{"formula": "Pa₃Al", "sg": "I4/mmm", "xc": "r2SCAN meta-GGA", "ξ0 (clean limit, r2SCAN) [nm]": 1626, "clean-limit London penetration depth (r2SCAN) [nm]": 48, "twice the first moment of the Eliashberg function α²F(ω) [meV²]": 69.6, "logarithmic average phonon frequency ω_log in r2SCAN [meV]": 10.6}
{"formula": "LuPdAl", "sg": "P6̄2m", "xc": "r2SCAN meta-GGA", "ξ0 (clean limit, r2SCAN) [nm]": 1266, "intrinsic London penetration depth [nm]": 50, "λep⟨(ħω)²⟩ with the r²SCAN functional [meV²]": 119, "logarithmic average phonon frequency ω_log in r2SCAN [meV]": 11.2}
{"formula": "Tm₄Pd₃Ge", "sg": "Pmm2", "xc": "r2SCAN meta-GGA", "ξ0 (clean limit, r2SCAN) [nm]": 837, "clean-limit London penetration depth (r2SCAN) [nm]": 66, "λep⟨(ħω)²⟩ with the r²SCAN functional [meV²]": 62, "ωln [meV]": 9.3}
{"formula": "Hf₃AlC", "sg": "Cmcm", "xc": "r2SCAN meta-GGA", "ξ0 (clean limit, r2SCAN) [nm]": 2726, "clean-limit London penetration depth (r2SCAN) [nm]": 55, "λep⟨(ħω)²⟩ with the r²SCAN functional [meV²]": 310, "logarithmic average phonon frequency ω_log in r2SCAN [meV]": 18.0}